Calculated properties

Within rev-vdW-DF2, trigonal Hf<sub>2</sub>W<sub>2</sub>SSe<sub>7</sub> (P3m1) is found to have a density of 8.204 g/cm³, a mean distance to the nearest neighbour of 2.587 Å, a lattice constant a of 3.537 Å and a mean distance from the W site to its 6 nearest neighbours of 2.578 Å.

Within revTPSS, orthorhombic CaCu<sub>2</sub>Sn<sub>2</sub> (Cmcm) is found to have a density of states within about 0.2 eV of the Fermi level of 0.336 states/eV per atom.

Within HSE06, tetragonal Hf<sub>2</sub>OsIn (P4/mmm) (in the Hf<sub>2</sub>FeIn lattice) (remark: doubtful) is found to have a mean Fermi velocity of 3.901 10⁵ m/s.

Within PBEsol, Hf2VS2Se4 (P-3m1) (+0.8% uniaxial strain along [0001]) is found to have a magnetic moment of 0.12 μB/atom.

rhombohedral Mg<sub>6</sub>SnSSe<sub>6</sub> (R3m) was studied in PBEsol, where its lowest optical phonon at the zone centre (negative if imaginary) equals 42.41 cm⁻¹.

Within HSE06, Ba4Cu2Au (P-1) (P-1 order) is found to have a density of states within about 0.4 eV of the Fermi level of 0.678 states/eV per atom.

monoclinic PdNb<sub>2</sub>Se<sub>6</sub> (C2/m) was studied in rVV10, where its volume equals 23.0 Å³/atom.

Within LDA, orthorhombic NiFeSb<sub>2</sub>O<sub>8</sub> (Cmmm) is found to have a magnetic moment of 0.35 μB/atom.

CoPt3 (Cmmm) was studied in r2SCAN, where its density of states within about 0.2 eV of the Fermi level equals 0.694 states/eV per atom, its mean Fermi velocity equals 4.824 10⁵ m/s, its spin polarisation near the Fermi level equals -13.78 %, its shear modulus (Hill average) equals 100.3 GPa, its Young's modulus (Hill average) equals 264.6 GPa and its largest spin moment on one atom equals 2.264 μB. In experiments on CoPt3 (Cu3Au type, Pm-3m), the ordered moment is 1.64 μB (for Co, atomically ordered).

monoclinic FrK<sub>2</sub>AgAu<sub>2</sub>Sb<sub>2</sub> (C2/m) was studied in PBEsol, where its transverse speed of sound in a polycrystal equals 1.310 km/s and its elastic Debye temperature equals 137.6 K.

Within HSE06+D3, rhombohedral sulfur (under 1.5 GPa pressure) is found to have a calculated band gap of 3.16 eV. Measurements on S (Fddd) at ambient pressure find a band gap of 2.5 eV.

Within rev-vdW-DF2, trigonal GeSnS<sub>2</sub>Te<sub>2</sub> (P-3m1) is found to have a reflectance at 589 nm of 45.83 %, a refractive index at 589 nm of 2.776, an extinction coefficient at 589 nm of 2.498, a refractive index at 193 nm of 1.417 and an extinction coefficient at 193 nm of 2.033.

CdSr2MoO5 (Immm) was studied in LDA, where its calculated smallest direct gap equals 0.467 eV.

Na3VSSe3 (R3m) was studied in PET-OMat-S+D3(BJ) (machine-learned potential) (remark: without LO-TO splitting), where its highest zone-center phonon equals 465 cm-1.

Within r2SCAN, rhombohedral IrCoSi<sub>4</sub> (R-3m) is found to have a volume of 13.9 Å³/atom.

Within MACE-MPA-0 (machine-learned potential), monoclinic RuCo<sub>6</sub> (C2/m) is found to have a formation energy of 0.10 eV/atom.